DFT results

## Ga₂AlInTeSe₃ (Cm)
r2SCAN+D3(BJ) results
lattice constant a: 16.95 Å
lattice constant b: 3.890 Å
lattice constant c: 6.743 Å
density: 4.864 g/cm³
mean distance to the nearest neighbour: 2.517 Å
β of the conventional cell: 97.45 °

## cinnabar-type CdTe, -0.5% axial strain in the [11̄00] direction
DFT (r2SCAN) results
lattice constant a: 4.546 Å
lattice constant c: 10.49 Å
density: 6.351 g/cm³
mean distance to the nearest neighbour: 2.868 Å
shortest distance from Cd to its first shell of neighbours: 2.868 Å
longest distance from Cd to its first shell of neighbours: 2.873 Å
experiment: unstrained CdTe (cubic, F-43m): density = 5.85 g/cm³

## GaInLi₂O₄ (I4̄), at 3 gigapascals
hybrid DFT (HSE06) results
lattice constant a: 4.477 Å
lattice constant c: 9.124 Å
density: 4.767 g/cm³
mean distance to the nearest neighbour: 1.901 Å
shortest distance from O to its first shell of neighbours: 1.848 Å
longest distance from O to its first shell of neighbours: 2.041 Å

## Ag₂Y₂Se₃S (Cm), at 2 gigapascals
DFT (r2SCAN) results
lattice constant a: 14.90 Å
lattice constant b: 4.124 Å
lattice constant c: 7.029 Å
density: 5.636 g/cm³
mean distance to the nearest neighbour: 2.618 Å
shortest distance from Y to its first shell of neighbours: 2.740 Å

## AlBNP (P3m1), at 20 GPa
DFT (r2SCAN) results
lattice constant a: 3.060 Å
lattice constant c: 5.140 Å
density: 3.297 g/cm³
mean distance to the nearest neighbour: 1.725 Å
shortest distance from P to its first shell of neighbours: 1.915 Å
longest distance from P to its first shell of neighbours: 1.915 Å

## Zn₄OS₃ (P4̄3m)
DFT (r2SCAN) results
lattice constant a: 5.178 Å
density: 4.470 g/cm³
mean distance to the nearest neighbour: 2.145 Å
mean distance from S to its 4 nearest neighbours: 2.317 Å

## Al₂GaBP₄ (P3m1), +0.5% (0001) biaxial strain
DFT (PBEsol) results
lattice constant a: 3.698 Å
lattice constant c: 12.31 Å
density: 2.942 g/cm³
mean distance to the nearest neighbour: 2.217 Å
shortest distance from P to its first shell of neighbours: 1.981 Å
longest distance from P to its first shell of neighbours: 2.381 Å

## AlCd₂AgTe₄ (I4̄2m), at 4.5 gigapascals
DFT (r2SCAN) results
lattice constant a: 6.295 Å
lattice constant c: 12.22 Å
density: 5.968 g/cm³
mean distance to the nearest neighbour: 2.637 Å
shortest distance from Te to its first shell of neighbours: 2.573 Å
longest distance from Te to its first shell of neighbours: 2.754 Å

## Li₂KF₃ (I4/mmm)
hybrid DFT (HSE06) results
lattice constant a: 3.784 Å
lattice constant c: 9.777 Å
density: 2.610 g/cm³
mean distance to the nearest neighbour: 2.044 Å

## MgZn2CdS2Se2 (Pm)
hybrid DFT (HSE06) results
lattice constant a: 7.052 Å
lattice constant b: 4.045 Å
lattice constant c: 7.050 Å
density: 4.304 g/cm³
mean distance to the nearest neighbour: 2.427 Å
β of the conventional cell: 110.1 °

## ZnAlNO (Pmc21)
DFT (r2SCAN) results
lattice constant a: 3.146 Å
lattice constant b: 5.514 Å
lattice constant c: 5.085 Å
density: 4.607 g/cm³
mean distance to the nearest neighbour: 1.863 Å

## SnZnCu₂Se₃Te (Cm), +2.4% (001) biaxial strain
DFT (r2SCAN) results
lattice constant a: 8.430 Å
lattice constant b: 8.366 Å
lattice constant c: 7.030 Å
density: 5.641 g/cm³
mean distance to the nearest neighbour: 2.476 Å
shortest distance from Zn to its first shell of neighbours: 2.493 Å